DFT results

With r2SCAN, we obtain for ilmenite-type ZnTiO3 (R-3) (remark: doubtful) an electron effective mass of 3.41 m₀. Calculations on Ti2AuYO6 (Pmn2_1) with PBEsol yield a volume of 12 A^3/atom. Calculations on PbHfO3 (lead hafnate) (P4mm) ([001] axis strained by +1.6%, remaining dimensions unchanged) with PBEsol yield a mean nearest-neighbour distance of 2.132 Å, a shortest bond length from O to its first coordination sphere of 1.977 Å and a distance from oxygen to the furthest atom in its first coordination sphere of 2.269 Å. With PBEsol, we obtain for MnTi3 (Cmmm) a density of states within about 0.2 eV of the Fermi energy of 1.483 states/eV per atom and a mean Fermi speed of 2.245 10⁵ m/s.